1. clean (111) facet of Cu, reaction SiH3(NSi2H6) → SiH2(NSi2H6)* + H* at a full inhibitor layer of butanethiol (bound by BuSH → C4H9S* + ½ H2; 6.1 per nm²), less one molecule per cell,, 1.48 nm² supercell: rev-vdW-DF2//r²SCAN+rVV10 (remark: not checked against measurements) E(adsorbed products) − E(separated reactants) 0.34 eV
2. bare TaN(100), cubic phase, distorted, reaction MoO2(acac)2 → C10H13MoO6* + H* (by C-H scission, with the H going to the surface's N; MoO2(acac)2 = bis(acetylacetonato)dioxomolybdenum), 1.54 nm² supercell: RPBE//r²SCAN+rVV10 (remark: r2SCAN+rVV10 missed its lab check on barriers; a structure isn't fully relaxed; crowded by its periodic images; its electronic state is in doubt; other bonds change too; the ideal slab's distortion is peculiar to this cell) transition-state energy referenced to the reactants at infinite separation -2.57 eV
3. amorphous SiO2 with 4.1×10¹⁴ OH/cm², bis(cyclopentadienyl)dihydridomolybdenum adsorbed on a full inhibitor layer of acetic acid (bound by AcOH + OH* → C2H3O2* + H2O; 3.4 per nm²), less one molecule per cell,, 1.45 nm² supercell: rev-vdW-DF2//r²SCAN+rVV10 (remark: not checked against measurements; one patch of a glass that a learned potential made; the slab has a lower form) energy change on adsorption of the intact molecule (negative if bound) -0.59 eV
4. amorphous HfO2 with 6.7×10¹⁴ OH/cm², reaction HfCl4 → HfCl3* + Cl* at a full inhibitor layer of 1,2-ethanedithiol (bound by ethanedithiol + OH* → C2H5S2* + H2O; 3.3 per nm²), 1.19 nm² supercell: r²SCAN+rVV10 (remark: one patch of a glass that a learned potential made) transition-state Bader charge of the reacting O atom -1.27 e, transition-state Bader charge of the reacting Cl atom -0.71 e
5. amorphous-like RuO2 layer on Ru(0001) with 3.8 surface OH per nm² (modelling Ru's native oxide), reaction O-H* + Hf(NEtMe)4 → O-Hf(NEtMe)3* + HNEtMe (Hf(NEtMe)4 = tetrakis(ethylmethylamido)hafnium), 1.57 nm² supercell: r²SCAN+rVV10 (remark: a structure isn't fully relaxed; one patch of a glass that a learned potential made) H–N separation at the saddle point for the bond that forms 1.51 Å, Hf–O separation at the saddle point for the bond that forms 2.20 Å, O–H separation at the saddle point for the bond that breaks 1.07 Å, Hf–N separation at the saddle point for the bond that breaks 2.18 Å, minimum possible magnitude of the transition state's imaginary frequency 216 cm⁻¹
6. Co native oxide surface model: wurtzite CoO(0001), 5.7 OH/nm², all bridging, reaction O-[C6H11]* + MoO2Cl2 → O-MoOCl2(O[C6H11])* at a full inhibitor layer of 3-hexyne (bound by hexyne + H* → C6H11*; 2.8 per nm²), 1.40 nm² supercell: r²SCAN+rVV10 (remark: an unconfirmed saddle; its electronic state is in doubt) transition-state C-O distance of the reacting pairs, shorter of the two 1.35 Å, longer active C-O distance in the transition state 1.93 Å, reacting Mo–O bond distance at the saddle point 1.92 Å
7. bare tetragonal W2N(001), of the β-Mo2N type, reaction MoO2Cl2 → MoO2Cl* + Cl* at a full inhibitor layer of (dimethylamino)trimethylsilane (bound by SiMe3(NMe2) → SiC5H14N* + ½ H2; 2.0 per nm²), less one molecule per cell,, 1.46 nm² cell, gas at 10 Pa: transition-state theory on r²SCAN+rVV10 (remark: not checked against measurements; its electronic state is in doubt; the slab has a lower form; with estimated vibrations) log10 of the prefactor of the reaction from the adsorbed state in s⁻¹ at 400 °C 13.2, log10 of the first-order rate constant for reaction of the adsorbed species, in s⁻¹, at 400 °C 5.9
8. (0001) surface of cobalt with all fcc hollow sites occupied by hydrogen atoms, reaction MoCl5 → MoCl4* + Cl*, 0.84 nm² supercell: optB88-vdW//r²SCAN+rVV10 (remark: not checked against measurements; a product has no bond to the surface, and might desorb) E(adsorbed products) − E(separated reactants) -0.06 eV
9. (0001) surface of ruthenium with all fcc hollow sites occupied by hydrogen atoms, reaction Ru(tmm)(CO)3 → Ru(tmm)(CO)2* + CO* (Ru(tmm)(CO)3 = tricarbonyl(trimethylenemethane)ruthenium), 1.01 nm² supercell: r²SCAN+rVV10 transition-state Bader charge of the reacting C atom 0.88 e
10. bare TiN(100), reaction [C6H6N]* + CCTBA → [C6H6N]Co2(CO)5(C6H10)* + CO (CCTBA = dicobalt hexacarbonyl tert-butylacetylene) at a full inhibitor layer of aniline (bound by aniline → C6H6N* + ½ H2; 4.5 per nm²), less one molecule per cell,, 1.78 nm² cell: r²SCAN+rVV10 (remark: not checked against measurements; from a constrained structure, not a true saddle) transition-state energy referenced to the reactants at infinite separation 2.03 eV, transition-state energy relative to the adsorbed state 2.89 eV
11. clean (110) facet of W, reaction SiH(NMe2)3 → Si(NMe2)3* + H* (SiH(NMe2)3 = tris(dimethylamino)silane) at a full inhibitor layer of butanethiol (bound by BuSH → C4H9S* + ½ H2; 6.1 per nm²), less one molecule per cell,, at a gas pressure of 10 Pa, in a 1.48 nm² simulation cell: transition-state theory on optB88-vdW//r²SCAN+rVV10 (remark: not checked against measurements; from a constrained structure, not a true saddle; the final products' energy is unknown; the inhibitors move aside, over an unknown barrier; the reference layer relaxed to a lower form; with estimated vibrations) log10 of the net rate per site in s⁻¹ at 150 °C, ignoring competing reactions -47.5, log10 of the net rate per site in s⁻¹ at 250 °C, ignoring competing reactions -39.2, log10 of the net rate per site in s⁻¹ at 350 °C, ignoring competing reactions -33.6
12. hydroxylated wurtzite ZnO(0001), with 5.6 bridging OH per nm², reaction Ru(tmm)(CO)3 → Ru(tmm)(CO)2* + CO (Ru(tmm)(CO)3 = tricarbonyl(trimethylenemethane)ruthenium) at a full inhibitor layer of (dimethylamino)trimethylsilane (bound by SiMe3(NMe2) + H* → SiC3H9* + C2H7N; 2.8 per nm²), less one molecule per cell,, 1.44 nm² cell: HSE06-D3(BJ)//r²SCAN+rVV10 (remark: not checked against measurements; the polar slab has an unscreened field) E(adsorbed products) − E(separated reactants) 0.53 eV, reaction energy between isolated reactants and isolated products 0.38 eV
13. hydroxylated hexagonal La2O3(0001), with 10.0 OH per nm², tricarbonyl(trimethylenemethane)ruthenium adsorbed on a full inhibitor layer of butanethiol (bound by BuSH + OH* → C4H9S* + H2O; 5.8 per nm²), less one molecule per cell,, 1.20 nm² cell, gas at 10 Pa: transition-state theory on HSE06-D3(BJ)//r²SCAN+rVV10 (remark: not checked against measurements; the slab has a lower form; the surface has many forms, and lower ones may exist; with estimated vibrations) log10 θ_mol,eq (fractional, non-reactive) at 250 °C -8.4
14. amorphous MoO3 with an OH density of 4.1 nm⁻², as a model of native Mo oxide, reaction Ru(tmm)(CO)3 → Ru(tmm)(CO)2* + CO (Ru(tmm)(CO)3 = tricarbonyl(trimethylenemethane)ruthenium) at a full inhibitor layer of bis(dimethylamino)dimethylsilane (bound by SiMe2(NMe2)2 + H* → SiC4H12N* + C2H7N; 2.0 per nm²), at a gas pressure of 10 Pa, in a 1.46 nm² simulation cell: transition-state theory on optB88-vdW//r²SCAN+rVV10 (remark: not checked against measurements; a structure isn't fully relaxed; from a constrained structure, not a true saddle; one patch of a glass that a learned potential made; with estimated vibrations) log10 of the first-order rate constant for reaction of the adsorbed species, in s⁻¹, at 250 °C -3.7
15. amorphous Si3N4 with 4.3 NH2 and 4.3 NH per nm², reaction [C6H5O]* + MoCl5 → Cl* + [C6H5O]MoCl4 at a full inhibitor layer of phenol (bound by phenol → C6H5O* + H*; 1.7 per nm²), less one molecule per cell,, 1.16 nm² cell: optB88-vdW//r²SCAN+rVV10 (remark: not checked against measurements; from a constrained structure, not a true saddle; its edge-sharing tetrahedra may be unusually reactive; one patch of a glass that a learned potential made; the slab has a lower form) transition-state energy referenced to the reactants at infinite separation 0.59 eV
16. bare NiAl(110) slab, reaction Hf(NMe2)4 → Hf(NMe2)3* + NMe2* (Hf(NMe2)4 = tetrakis(dimethylamido)hafnium) at a full inhibitor layer of butanethiol (bound by BuSH → C4H9S* + ½ H2; 6.5 per nm²), 0.92 nm² supercell: r²SCAN+rVV10 (remark: not checked against measurements; a product has no bond to the surface, and might desorb; a surface atom is drawn up, over an unknown barrier; includes a rearrangement of the surface) E(adsorbed products) − E(separated reactants) 1.40 eV
17. amorphous WO3 with 4.1 OH per nm² (a model of tungsten's native oxide), carrying the product of O-H* + MoO2Br2 → O-MoO2Br* + HBr, reaction MoO2Br* + H2 → (MoO2Br·H2)* (with its H-H bond parted), 1.46 nm² cell, gas at 10 Pa: transition-state theory on rev-vdW-DF2//r²SCAN+rVV10 (remark: not checked against measurements; a spin crossing wasn't calculated; one patch of a glass that a learned potential made; the path was followed in a higher electronic state; with estimated vibrations) log10 of the first-order rate constant for reaction of the adsorbed species, in s⁻¹, at 250 °C -6.2
18. bare Pt(111), (2,4-dimethylpentadienyl)(ethylcyclopentadienyl)ruthenium adsorbed, 1.07 nm² cell: r²SCAN+rVV10 (remark: its electronic state is in doubt; the adsorbed molecule has a nearly broken bond) d_min(Ru_molecule–Pt_surface) 2.54 Å, d_min(C_molecule–Pt_surface) 2.08 Å, maximum relative elongation of the molecule's Ru–C bonds on adsorption 93 %, Bader charge of the adsorbate 0.44 e
19. Si-OH/Ge-H-terminated Si0.5Ge0.5(100), every dimer having OH on its Si and H on its Ge, on alternate sides of the row, reaction O-[C3H9Si]* + HfCl4 → O-HfCl3* + [C3H9Si]Cl at a full inhibitor layer of (dimethylamino)trimethylsilane (bound by SiMe3(NMe2) + H* → SiC3H9* + C2H7N; 3.3 per nm²), 1.22 nm² supercell: optB88-vdW//r²SCAN+rVV10 (remark: not checked against measurements; one random arrangement of the alloy) E(adsorbed products) − E(separated reactants) 1.77 eV, reaction energy between isolated reactants and isolated products 0.10 eV
20. amorphous Al2O3 with 7.2×10¹⁴ OH/cm², reaction acetone → acetone* (bound by its C and its O, with one of the surface's OH pulled off it and onto the C in the product's settled form), at a gas pressure of 10 Pa, in a 1.11 nm² simulation cell: transition-state theory on rev-vdW-DF2//r²SCAN+rVV10 (remark: this method missed its lab check on sticking probabilities; a lower path may exist; one patch of a glass that a learned potential made; the slab has a lower form) log10 of the reverse rate constant in s⁻¹ at 250 °C 6.6
21. AlN(0001), with NH2 on three in four of the top Al atoms and NH3 on the rest, carrying the product of Ru(chd)(CO)3 → Ru(chd)(CO)2* + CO, reaction Ru(chd)(CO)2* + H2 → Ru(chd)(CO)(H2)* + CO (with further changes of bonds), 1.00 nm² supercell: rev-vdW-DF2//r²SCAN+rVV10 (remark: not checked against measurements; the polar slab has an unscreened field; the reference surface relaxed to a lower form; the surface rearranged as it relaxed) E(adsorbed products) − E(separated reactants) 1.41 eV, reaction energy between isolated reactants and isolated products 1.59 eV, desorption energy of the gaseous by-product 0.19 eV
22. clean (111) facet of Ir, reaction C4H9S* → C4H8 + SH* at a full inhibitor layer of butanethiol (bound by BuSH → C4H9S* + ½ H2; 5.7 per nm²), 1.59 nm² supercell: transition-state theory on rev-vdW-DF2//r²SCAN+rVV10 (remark: r2SCAN+rVV10 missed its lab check on layers' densities and losses; a structure isn't fully relaxed; the loss may only thin the layer; with estimated vibrations) log10 of the net rate per site in s⁻¹ at 150 °C, ignoring competing reactions -4.4, log10 of the net rate per site in s⁻¹ at 250 °C, ignoring competing reactions -1.0, log10 of the net rate per site in s⁻¹ at 350 °C, ignoring competing reactions 1.2, log10 of the net rate per site in s⁻¹ at 450 °C, ignoring competing reactions 2.9
23. hydrogen-terminated silicon (110) surface with one H atom on each topmost Si, reaction Si-H* + Hf(MeCp)2Me(OMe) → Si-Me* + HfH(MeCp)2(OMe) (Hf(MeCp)2Me(OMe) = methoxo(methyl)bis(methylcyclopentadienyl)hafnium), 1.25 nm² supercell: ωB97M-V//r²SCAN+rVV10 (remark: r2SCAN+rVV10 missed its lab check on barriers) transition-state energy relative to the adsorbed state 2.15 eV, transition-state energy referenced to the reactants at infinite separation 1.44 eV
24. bare W-terminated (0001) surface of WC, tetrakis(dimethylamido)hafnium adsorbed on a full inhibitor layer of aniline (bound by aniline → C6H6N* + ½ H2; 3.4 per nm²), less one molecule per cell,, 0.88 nm² supercell: transition-state theory on rev-vdW-DF2//r²SCAN+rVV10 (remark: not checked against measurements; crowded by its periodic images; the layer has a lower form; with estimated vibrations) activation energy for molecular desorption from the Arrhenius equation at 250 °C 0.91 eV, log10 of the molecular desorption rate constant in s⁻¹ at 150 °C 8.2, log10 of the molecular desorption rate constant in s⁻¹ at 250 °C 10.3, log10 of the molecular desorption rate constant in s⁻¹ at 350 °C 11.7